Simulation summary

With HSE06 on r²SCAN geometries, we obtain for an In atom (bonded to 5 O at 2.11 to 2.18 Å) in amorphous InGaZnO4 (cooled at 3 K/ps) (defect-free, quenched sample 3) (remark: such values missed their lab check, which had only other elements; a learned potential made the glass) a quadrupole coupling C_Q of ¹¹⁵In of -132 MHz.